DFT results

1. Cu2Fe2Ge4O13 [P21/m], (100) surface plane, terminated by O over a half-occupied layer of Ge, 2 O, a half-occupied layer of Ge, a half-occupied layer of Ge and Ge: r²SCAN+U calculated band gap at the surface 1.96 eV
2. Mg2RuH6 [Fm-3m], (111) surface, ending in MgH3 over Ru: r²SCAN calculated band gap at the surface 3.41 eV
3. Mg2P2Sr [P-3m1], (10-11) surface plane, terminated by Mg over P: r²SCAN calculated band gap at the surface 1.81 eV
4. alpha-Cu2O7P2, (10-1) surface plane, terminated by O over O (out of CuO), O (out of PO), P (out of PO), Cu (out of CuO) and O: r²SCAN calculated band gap at the surface 1.19 eV
5. Cl3H6O6Rb3Te [R-3c], (11-20) surface plane, terminated by Cl over 2 Rb: r²SCAN calculated band gap at the surface 4.10 eV
6. low-temperature orthorhombic La2NiO4, (110) surface plane, terminated by a half-occupied layer of Ni over La: r²SCAN+U calculated band gap at the surface 1.88 eV
7. MnSiO3 [C2/c], (110) surface, ending in O over Mn: r²SCAN+U calculated band gap at the surface 2.88 eV
8. Cd5S4Te [R3m], (11-20) surface plane, terminated by Cd5S4Te over Cd5S4Te: r²SCAN+rVV10 calculated band gap at the surface 0.15 eV
9. AgAlSSe [Cc], (010) surface plane, terminated by AgSe over Al: r²SCAN calculated band gap at the surface 2.12 eV
10. C2CuN2S2 [P-1], (001) surface plane, terminated by S over C: r²SCAN+rVV10 calculated band gap at the surface 0.90 eV
11. antifluorite Mg2Si, (111) surface plane, terminated by Mg over Si: r²SCAN calculated band gap at the surface 0.44 eV
12. PS4Tl3 [Pnma], (010) surface plane, terminated by Tl over S: r²SCAN+rVV10 calculated band gap at the surface 2.20 eV
13. CdMgTe2 [Pmc21], (010) surface plane, terminated by CdTe over MgTe: r²SCAN+rVV10 calculated band gap at the surface 2.07 eV
14. erniggliite (As2S6SnTl2), (10-11) surface plane, terminated by S over Tl: r²SCAN+rVV10 calculated band gap at the surface 1.11 eV
15. Ag2GeS4Sn [Pmn21], (010) surface plane, terminated by 2 S over 2 Ag: r²SCAN calculated band gap at the surface 1.77 eV
16. chalcopyrite AgAlS2, (102) surface plane, terminated by S over Ag2Al2S2: r²SCAN calculated band gap at the surface 1.89 eV
17. KCuNpS3 [Cmcm], (010) surface, ending in K over 2 S: r²SCAN calculated band gap at the surface 0.93 eV
18. FeI2 [C2/m], (11-1) surface, ending in I over Fe: r²SCAN+U+rVV10 calculated band gap at the surface 2.10 eV
19. K2PtBr4 [P4/mmm], (111) surface, ending in Br over K2PtBr2: r²SCAN+rVV10 calculated band gap at the surface 1.65 eV
20. wollastonite (CaO3Si) [P-1], (10-1) surface plane, terminated by O (out of Ca2O) over 2 Ca (out of Ca2O) and O: r²SCAN calculated band gap at the surface 4.43 eV
21. CrBO3 [R-3c], (10-14) surface, ending in O over CrBO: r²SCAN+U calculated band gap at the surface 2.12 eV
22. Ca2TaN3 [Cmc21], (100) surface, ending in Ca over N: r²SCAN calculated band gap at the surface 2.24 eV
23. AgLaS2SeSr [Cmcm], (011) surface plane, terminated by Ag over S: r²SCAN+rVV10 calculated band gap at the surface 1.21 eV
24. FeVO4 [Cmcm], (011) surface, ending in 3 O over O: r²SCAN+U calculated band gap at the surface 1.97 eV
25. La3NbO7 [Pnma], (100) surface plane, terminated by a half-occupied layer of O over LaNb, a half-occupied layer of O, La4O6 and 4 O: r²SCAN calculated band gap at the surface 3.46 eV
26. AlVO4 [C2221], (110) surface, ending in O over AlVO2: r²SCAN calculated band gap at the surface 3.28 eV
27. Ba9La2S12 [C2/m], (101) surface plane, terminated by 2 S over Ba9La2S8: r²SCAN+rVV10 calculated band gap at the surface 2.27 eV
28. BeSe2Zn [P-4m2], (001) surface plane, terminated by a half-occupied layer of Be over Se: r²SCAN calculated band gap at the surface 2.64 eV
29. CaCuS3Y [Cmcm], (010) surface plane, terminated by Ca over 2 S: r²SCAN calculated band gap at the surface 1.12 eV
30. Bi12TiO20 [I23], (310) surface, ending in Bi (out of Bi2O3) over half a plane of O, 3 O, half a plane of O, O, BiO3 (out of Bi2O3) and Bi2O: r²SCAN calculated band gap at the surface 2.86 eV
31. CaO2 [Pna21], (100) surface plane, terminated by O over Ca: r²SCAN calculated band gap at the surface 3.05 eV
32. IrSbP [P21/c], (100) surface, ending in Sb over Ir: r²SCAN calculated band gap at the surface 0.00 eV